Calculated properties

At the DFT (r2SCAN) level, Ca2ScNbO6 (space group P4/mmm) (remark: doubtful) shows an average electron effective mass of 0.45 m_0.
Experimentally, SiC (alpha, wurtzite, P63mc) has an electron mass of 0.6 m_e (300 K). According to DFT (LDA), 24R-SiC (space group R3m) has an average electron effective mass of 0.45 m_0.
At the DFT-PBEsol level, Zn2MgTe3 (space group Imm2) (+3% biaxial strain in the (001) plane) shows an average electron effective mass of 0.11 m_0.
According to mBJ, ordered Sc0.875In0.125N (space group P2/m) (remark: doubtful) has an average electron effective mass of 0.41 m_0.
At the DFT-PBEsol level, VMgAsO6 (space group Cm) shows an average electron effective mass of 2.89 m_0.
At the optB88-vdW level, ordered Ge1.5Si1.5N4 (space group Pm) shows an average electron effective mass of 0.40 m_0.
According to DFT-PBEsol, ordered Ba0.5Sr0.5HfO3 (space group P4/mmm) has an average electron effective mass of 0.45 m_0.
At the DFT-PBEsol level, SnTi2Pb3O9 (space group Pm) (remark: doubtful) shows an average electron effective mass of 2.86 m_0.
According to DFT-PBE, AgFeC2O6 (space group R-3) (remark: not the ground state; doubtful) has an average electron effective mass of 1.72 m_0.
At the DFT-PBEsol level, Ba2SiGeF12 (space group C2/m) shows an average electron effective mass of 0.90 m_0.
According to r2SCAN+D3(BJ), Al4Se3S (space group Cm) (remark: doubtful) has an average electron effective mass of 0.47 m_0.
In experiments on SiO2 (amorphous), the electron mass is 0.5 m_e (film, tunnelling effective mass, thermally grown thin oxide, Fowler-Nordheim tunnelling). At the DFT-PBE level, stishovite (SiO2) (+4.5% shear strain between [001] and [110]) (remark: doubtful: the differences between the cells may be largely numerical noise or rounding) shows an average electron effective mass of 0.42 m_0.
According to DFT (r2SCAN), pyrochlore TaAgO3 (-1.2% biaxial strain in the (110) plane) has an average electron effective mass of 0.45 m_0.
At the DFT (r2SCAN) level, GeSi2O6 (space group C2) (+0.75% uniaxial strain along [001]) shows an average electron effective mass of 0.53 m_0.
According to DFT (LDA), MoWSSe3 (space group P3m1) (+3% uniaxial strain along [0001], other dimensions held) (remark: doubtful) has an average electron effective mass of 0.60 m_0.
At the r2SCAN+D4 level, CeTh2O6 (space group Immm) (+0.8% uniaxial strain along [001]) (remark: doubtful) shows an average electron effective mass of 6.72 m_0.
According to DFT-PBEsol, In3GaAl2P6 (space group P3m1) (+1.12% shear strain between [11-20] and [0001]) has an average electron effective mass of 0.13 m_0.
At the DFT (LDA) level, CoZrSb (space group F-43m) (on the lattice of ZrCoBi) shows an average electron effective mass of 1.72 m_0.
According to DFT-PBE, FeLaBa2O6 (space group Fm-3m) has an average electron effective mass of 1.05 m_0.
At the DFT (r2SCAN) level, HfTiO4 (space group C2/m) (+3% biaxial strain in the (001) plane) shows an average electron effective mass of 2.66 m_0.
According to DFT-PBE, TiSiC2 (space group P3m1) has an average electron effective mass of 0.95 m_0.
According to DFT-PBEsol, ordered Zr0.25Hf0.75O2 (space group Cmmm) (+5.4% shear strain between [001] and [100]) has an average electron effective mass of 0.80 m_0.
At the DFT-PBE level, a sheet of Sn2SSe3 (remark: doubtful) shows an average electron effective mass of 0.34 m_0.
According to DFT (LDA), ordered Cs0.5Rb0.5GeBr3 (space group Pm) has an average electron effective mass of 0.60 m_0.
At the r2SCAN+D3(BJ) level, PAsO4 (space group Pnma) shows an average electron effective mass of 1.18 m_0.
According to DFT-PBE, W2MoO9 (space group P-3m1) (remark: doubtful) has an average electron effective mass of 0.23 m_0.
At the DFT-PBEsol level, ordered Sn0.125Si0.875C (space group Pm) shows an average electron effective mass of 0.35 m_0.
According to PBE+D4, Al4PAs2Sb (space group Pmm2) has an average electron effective mass of 0.27 m_0.
At the LAK level, cubic perovskite AlLaO3 (+1% biaxial strain in the (001) plane) shows an average electron effective mass of 0.55 m_0.
According to PBE+D3, Cu2CsBr3 (space group Cmcm) has an average electron effective mass of 0.33 m_0.
At the DFT-PBEsol level, MgNaHCl2 (space group P2/m) shows an average electron effective mass of 0.44 m_0.
At the GFN1-xTB (tight binding) level, GeSi2N4 (space group Pm) (at 1.5 GPa) shows an average electron effective mass of 0.90 m_0.